Simulation summary

DFT (r2SCAN) predicts that the (110) surface of BaAgTiNbO6 [F-43m] has a specific surface energy of 1.08 J m⁻².

DFT (r2SCAN) predicts that the (01-12) surface of Cs6PtBi2 [R-3m] (remark: perhaps lowered by a distortion) has a specific surface energy of 0.14 J m⁻².